With r²SCAN-D4//rev-vdW-DF2, we obtain for solid Ru(C17H29)(C13H19) (C17H29 has SMILES CC(C)(C)c1cc(C(C)(C)C)[c-](C(C)(C)C)c1, C13H19 has SMILES C=C(C)[CH-]C1=CCC2CC1C2(C)C) (hypothetical molecular crystal, packing as in the Fe analogue, space group P212121, 4 formula units per primitive cell) (remark: the same calculation in rev-vdW-DF2 missed its lab check on differences between like compounds) a static sublimation energy (no vibrations) of 119.2 kJ/mol, a sublimation enthalpy at 298 K (estimated as the static energy minus 2RT) of 114.2 kJ/mol and a D4 dispersion part of the static sublimation energy of 92.9 kJ/mol. With rev-vdW-DF2, we obtain for solid Er(C9H15O2)3(bipy) (C9H15O2 has SMILES CC(C)C(=O)C=C([O-])C(C)C) (molecular crystal, space group P-1, Z = 4 in the primitive cell) (remark: this method missed its lab check on differences between like compounds; this functional's sublimation energies depend on the pseudopotentials) a static sublimation energy (no vibrations) of 190.5 kJ/mol, a sublimation enthalpy at 298 K (estimated as the static energy minus 2RT) of 185.5 kJ/mol, an energy to separate the crystal into unrelaxed molecules of 213.4 kJ/mol and an energy change of a free molecule on relaxing from its shape in the crystal of -22.9 kJ/mol. Calculations on solid Fe(C7H6N)(C5H5) (C7H6N has SMILES N#CC[c-]1cccc1) (molecular crystal, space group P21/c, Z = 4 in the primitive cell) with r²SCAN+rVV10//rev-vdW-DF2 (remark: the same calculation in rev-vdW-DF2 missed its lab check on differences between like compounds) yield a static sublimation energy (no vibrations) of 109.7 kJ/mol and a sublimation enthalpy at 298 K of 104.1 kJ/mol. Calculations on solid Cr(C9H14Si)2 (C9H14Si has SMILES C[Si](C)(C)c1ccccc1) (molecules packed in space group P212121, Z(primitive) = 4) with rev-vdW-DF2 (remark: this method missed its lab check on differences between like compounds; this functional's sublimation energies depend on the pseudopotentials) yield a static sublimation energy (no vibrations) of 122.1 kJ/mol, a sublimation enthalpy at 298 K (estimated as the static energy minus 2RT) of 117.2 kJ/mol, an energy to separate the crystal into unrelaxed molecules of 127.2 kJ/mol and an energy change of a free molecule on relaxing from its shape in the crystal of -5.1 kJ/mol. Calculations on the sublimation 1/2 Ti2(C7H17N2O)4O2(s) → TiC14H34N4O3(g) (C7H17N2O has SMILES CN(C)CC([O-])CN(C)C) (disordered molecular crystal modeled as ordered, space group C2/c, 2 formula units in the primitive cell) with r²SCAN+rVV10//rev-vdW-DF2 (remark: the same calculation in rev-vdW-DF2 missed its lab check on differences between like compounds) yield a static sublimation energy (no vibrations) of 225.9 kJ/mol and a sublimation enthalpy at 298 K (estimated as the static energy minus 2RT) of 221.0 kJ/mol. Calculations on solid Re(Me)4O (molecular crystal, space group C2/c, Z = 2 in the primitive cell) with r²SCAN+rVV10//rev-vdW-DF2 (remark: the same calculation in rev-vdW-DF2 missed its lab check on differences between like compounds) yield a static sublimation energy (no vibrations) of 78.9 kJ/mol and a sublimation enthalpy at 298 K of 73.0 kJ/mol. With PBE0-D4//rev-vdW-DF2, we obtain for solid Ti(C8H14NO2)2(NEt2)2 (C8H14NO2 has SMILES COCCN=C(C)C=C(C)[O-]) (molecular crystal, SG P21/c, 4 f.u./primitive cell, hypothetical packing modeled on the Zr analog) (remark: the same calculation in rev-vdW-DF2 missed its lab check on differences between like compounds) a static sublimation energy (no vibrations) of 121.1 kJ/mol, a sublimation enthalpy at 298 K (estimated as the static energy minus 2RT) of 116.1 kJ/mol and a D4 dispersion part of the static sublimation energy of 152.8 kJ/mol. Calculations on solid Re(C13H19)(CO)2 (C13H19 has SMILES C=CCCc1c(C)c(C)c(C)[c-]1C) (molecular crystal, space group P21/c, 4 formula units per primitive cell) with PBE0-D4//rev-vdW-DF2 (remark: the same calculation in rev-vdW-DF2 missed its lab check on differences between like compounds) yield a static sublimation energy (no vibrations) of 105.0 kJ/mol, a sublimation enthalpy at 298 K (estimated as the static energy minus 2RT) of 100.1 kJ/mol and a D4 dispersion part of the static sublimation energy of 109.4 kJ/mol. Calculations on the sublimation 2 HgI2(s) → Hg2I4(g) (layered structure, space group P42/nmc, 8 formula units per primitive cell) with r²SCAN-D4//rev-vdW-DF2 (remark: the same calculation in rev-vdW-DF2 missed its lab check on differences between like compounds) yield a static sublimation energy (no vibrations) of 129.5 kJ/mol and a sublimation enthalpy at 298 K of 124.5 kJ/mol. Calculations on solid B3N3Cl6 (SMILES ClB1N(Cl)B(Cl)N(Cl)B(Cl)N1Cl) (molecular crystal, space group R3, 1 formula unit per primitive cell) with r²SCAN+rVV10//rev-vdW-DF2 (remark: the same calculation in rev-vdW-DF2 missed its lab check on differences between like compounds) yield a static sublimation energy (no vibrations) of 110.4 kJ/mol and a sublimation enthalpy at 298 K of 105.7 kJ/mol. With r²SCAN+rVV10//rev-vdW-DF2, we obtain for the sublimation 1/2 In2(NHtBu)2(NMe2)4(s) → InC8H22N3(g) (molecular crystal, SG P21/c, 2 f.u./primitive cell, hypothetical packing modeled on the Al analog) (remark: the same calculation in rev-vdW-DF2 missed its lab check on differences between like compounds; the real compound may be bridged, and far less volatile) a static sublimation energy (no vibrations) of 190.0 kJ/mol and a sublimation enthalpy at 298 K (estimated as the static energy minus 2RT) of 185.1 kJ/mol. Calculations on the sublimation 1/2 Mg2(tBu)4(s) → MgC8H18(g) (molecular crystal, space group P21/c, Z = 4 in the primitive cell) with r²SCAN+rVV10//rev-vdW-DF2 (remark: the same calculation in rev-vdW-DF2 missed its lab check on differences between like compounds) yield a static sublimation energy (no vibrations) of 136.1 kJ/mol and a sublimation enthalpy at 298 K (estimated as the static energy minus 2RT) of 131.1 kJ/mol.